r2SCAN + SOC predicts that orthorhombic IrNi₃Co₂ [Cmmm, no. 65] has an Ir orbital moment for magnetization along the b axis of 0.140 μB and an Ir orbital moment for magnetization along the c axis of 0.151 μB.
r2SCAN + SOC gives WMnNi14 [P4/mmm] a W orbital moment for magnetization along the c axis of 0.040 μB, a Mn orbital moment for magnetization along the c axis of 0.014 μB, a W orbital magnetic moment (spin quantization axis along a) of 0.023 μB and a Mn orbital magnetic moment (spin quantization axis along a) of 0.018 μB.
r2SCAN + SOC predicts that YFe3Ga2 [P6/mmm] has an Y orbital moment for magnetization along the c axis of -0.013 μB, a Fe orbital moment for magnetization along the c axis of 0.052 μB, a Ga orbital moment for magnetization along the c axis of -0.001 μB, an Y orbital magnetic moment (spin quantization axis along a) of -0.021 μB, a Fe orbital magnetic moment (spin quantization axis along a) of 0.067 μB and a Ga orbital magnetic moment (spin quantization axis along a) of -0.003 μB.
r2SCAN + SOC predicts that CrCoNi [Imm2] has a m_L(Cr) with the spin axis along [1 0 0.44] of -0.001 μB, a m_L(Co) with the spin axis along [1 0 0.44] of 0.068 μB, a m_L(Ni) with the spin axis along [1 0 0.44] of 0.005 μB and a Cr orbital moment for magnetization along the b axis of -0.003 μB.
r2SCAN + SOC gives orthorhombic Pt₅Rh₂Ni [Fmmm, no. 69] a Ni orbital moment for magnetization along the b axis of 0.020 μB, a Rh orbital moment for magnetization along the b axis of 0.062 μB, a Ni orbital magnetic moment (spin quantization axis along a) of 0.036 μB and a Rh orbital magnetic moment (spin quantization axis along a) of 0.031 μB.
r2SCAN + SOC predicts that tetragonal Al₂Pt₉Mn [P4/mmm, no. 123] has a Mn orbital moment for magnetization along the c axis of 0.024 μB.
r2SCAN + SOC predicts that tetragonal Fe₄Zr₄Si₇ [I4/mmm, no. 139] has a Fe orbital moment for magnetization along the c axis of 0.043 μB and a Fe orbital magnetic moment (spin quantization axis along a) of 0.051 μB.
r2SCAN + SOC gives Hf5FeZn4 [P4/mmm] a Fe orbital magnetic moment (spin quantization axis along a) of 0.030 μB.
r2SCAN + SOC gives hexagonal iron(III) phosphite [P6₃/m, no. 176] a Fe orbital moment for magnetization along the c axis of 0.014 μB and a Fe orbital magnetic moment (spin quantization axis along a) of 0.013 μB.
r2SCAN + SOC gives monoclinic IrFeSe₄ [P2₁/c, no. 14] a m_L(Fe) with the spin axis along [−0.29 0 1] of 0.082 μB and a Fe orbital moment for magnetization along the b axis of 0.067 μB.
r2SCAN + SOC gives Fe2RhPt2 [C2/m] a Fe orbital moment for magnetization along the b axis of 0.076 μB, a Rh orbital moment for magnetization along the b axis of 0.039 μB, a Pt orbital moment for magnetization along the b axis of 0.086 μB, a m_L(Fe) with the spin axis along [1 0 0.41] of 0.093 μB, a m_L(Rh) with the spin axis along [1 0 0.41] of 0.039 μB and a m_L(Pt) with the spin axis along [1 0 0.41] of 0.096 μB.
r2SCAN + SOC gives V6Cr5Ir [Immm] an Ir orbital moment for magnetization along the b axis of 0.046 μB and an Ir orbital magnetic moment (spin quantization axis along a) of 0.046 μB.
r2SCAN + SOC gives orthorhombic IrMnP [Pnma, no. 62] a Mn orbital moment for magnetization along the b axis of 0.032 μB, an Ir orbital moment for magnetization along the b axis of 0.024 μB, a P orbital moment for magnetization along the b axis of 0.000 μB, a Mn orbital magnetic moment (spin quantization axis along a) of 0.026 μB, an Ir orbital magnetic moment (spin quantization axis along a) of 0.026 μB and a P orbital magnetic moment (spin quantization axis along a) of 0.002 μB.
r2SCAN + SOC predicts that hexagonal Fe₆LaSi₆ [P6/mmm, no. 191] has a Fe orbital moment for magnetization along the c axis of 0.052 μB and a Fe orbital magnetic moment (spin quantization axis along a) of 0.053 μB.
r2SCAN + SOC gives monoclinic HfCrCuS₄ [Cm, no. 8] a Cr orbital moment for magnetization along the b axis of -0.018 μB and a m_L(Cr) with the spin axis along [−0.06 0 1] of -0.019 μB.
r2SCAN + SOC gives tetragonal PtPdRhNi [I-4m2, no. 119] a Pd orbital magnetic moment (spin quantization axis along a) of 0.018 μB and a Pt orbital magnetic moment (spin quantization axis along a) of 0.126 μB.